SrNiIn$_4$ (Cmcm) (r2SCAN structure, axes a < c < b) was studied in r2SCAN + Boltzmann transport with a constant mean free path (remark: this method missed its lab check; the bands' parts of the mean Hall coefficient nearly cancel, so unequal scattering could change even its sign), where its ordinary low-field Hall coefficient R$_H$ for B ∥ a at 295 K (negative for electrons) equals -1.37 ×10⁻¹⁰ m³/C, its ordinary Hall coefficient R$_0$ at 295 K in a weak field parallel to b (negative for electron-like carriers) equals 0.220 ×10⁻¹⁰ m³/C, its 295 K low-field ordinary Hall coefficient (B along c, electrons negative, holes positive) equals 2.06 ×10⁻¹⁰ m³/C and its ordinary Hall effect (OHE) coefficient averaged over orientations at 295 K (weak field, negative for electrons) equals 0.303 ×10⁻¹⁰ m³/C.